First-principles data

Compound & Space group & Case & Theory & Remark & γ_surf [J/m2] \\
\hline
Ti6Ru7Al & R-3 & (40-41) surface & r2SCAN meta-GGA & - & 3.05 \\
Sc3Ni6Al2 & Im-3m & (211) face, spin polarization neglected & r2SCAN meta-GGA & - & 2.06 \\
VRe2 & I4/mmm & (213) face & r2SCAN meta-GGA & - & 3.54 \\
ScAuGe & F-43m & (331) face & r2SCAN meta-GGA & may be polar & 1.48 \\